Computed values

* Ag₂HgSiTe₄ in I4̄2m, tetragonal: r2SCAN meta-GGA formation energy from the elements -0.14 eV per atom
* BeMg₃Hg₃Te₇ in R3m, rhombohedral: SevenNet-0 (machine-learned potential) formation energy from the elements -0.48 eV per atom
* β-Sn₃N₄: PET-OMAD-S (machine-learned potential) formation energy from the elements 0.20 eV per atom
* ordered Zr₀.₅Ti₀.₅Se₂ in P4̄m2, tetragonal: SevenNet-l3i5 (machine-learned potential) formation energy from the elements -0.95 eV per atom
* Ca2ZrSnO6 in P4/mmm: DFT (PBEsol) formation energy from the elements -2.70 eV per atom
* ordered Fe₃Sn₀.₅Ge₀.₅C in P4/mmm, tetragonal: DFT (PBEsol) formation energy from the elements -0.08 eV per atom
* YAlO3 in Pnma: DFT (PBE) formation energy from the elements -3.34 eV per atom [measured: formation enthalpy -1813.4 kJ/mol (perovskite, 298 K)]
* Sc₂YN₃ in P3̄m1, trigonal: SevenNet-0 (machine-learned potential) formation energy from the elements -1.85 eV per atom
* ordered Sn₀.₅Ge₀.₂₅Si₀.₂₅O₂ in Cmm2, orthorhombic: DFT (PBE) (remark: doubtful: it includes the strain energy of another functional's geometry) formation energy from the elements -1.62 eV per atom
* SnReS₃Se in P3m1, trigonal: DFT-LDA (remark: doubtful: it includes the strain energy of another functional's geometry) formation energy from the elements -0.22 eV per atom
* In₂GaP₃ in Imm2, orthorhombic: PET-MAD-S 1.6 (machine-learned potential) formation energy from the elements -0.41 eV per atom
* MoCrC₂ in P3̄m1, trigonal: r2SCAN meta-GGA formation energy from the elements 0.09 eV per atom